Task: estimate the DFT-HSE06 result for a nearest-neighbor O_i–F_C pair in 4H-carborundum (4H polytype, charge 0, spin 1/2, on the quasi-cubic site of C, about Cs symmetry, nucleus: C with 4 Si at 1.87 to 1.89 Å, 4.54 Å from the atom with the most spin, mean of 2 alike) (remark: probably depends on the cell's size).
Answer: principal ¹³C hyperfine value (smallest in size) 16.3 MHz, principal ¹³C hyperfine value (middle in size) 16.4 MHz, principal ¹³C hyperfine value (largest in size) 17.6 MHz and core-polarization part of the isotropic ¹³C hyperfine coupling 0.01 MHz